DFT-PBEsol predicts that In2HfSiO7 (Cm) has an enthalpy of mixing ΔH_mix from the C2/m end members In2Hf2O7 and In2Si2O7 of 1.922 meV/atom.